Computed values

compound & symmetry & case & method & lowest vibrational frequency of a small supercell strained 14% in shear (rigid translations removed, imaginary shown as negative) [THz] \\
\hline
cubic titanium(III) nitride (TiN) & Fm-3m & pure shear stress on the (111) plane in the [-1-12] direction & r2SCAN & 1.70 \\